Simulation summary

Formula & System & Functional & Remark & Initial-state In 1s core-level binding energy shift relative to the In average in the defect-free film [eV] & Initial-state In 1s core-level binding energy shift relative to the same atom in the defect-free structure [eV] \\
\hline
amorphous InGaZnO4 generated with a cooling rate of 270 K/ps & In atom (bonded to 5 O; 2.57 Å from the defect) at an O vacancy (charge +2; the missing O was bonded to 2 In and 1 Zn; nearest metals Zn at 2.0 Å, In at 2.5 Å, In at 2.6 Å, Zn at 2.8 Å and Zn at 3.0 Å) & r2SCAN & not checked against measurements; a learned potential made the glass; includes a lasting rearrangement of the glass; without the cell's charged background, about 0.2 eV higher per unit of positive charge; with the core hole its sign may differ & -0.11 & 0.20 \\